Simulation summary

compound & space group & system & method & remark & distance between Pt and its 4th closest O neighbour [Å] & spring constant along the line from platinum to the 4th closest oxygen atom [eV/Å²] & distance between Pt and its 5th closest O neighbour [Å] & spring constant along the line from platinum to the 5th closest oxygen atom [eV/Å²] \\
\hline
ZnInGaO4 & R3m & Pt on Ga's site, ordered model, neutral, 1 unpaired electron & PBEsol & its small supercell probably lowers the symmetry & 2.03 & 10.2 & 2.16 & 5.6 \\